Q: What does PBE+D3 give for the (11-20) facet of Mg2AsI in R3m (6.7 Å film) (remark: doubtful: it includes the strain energy of another functional's geometry)?
A: The surface energy per unit area is 0.5 J/m^2.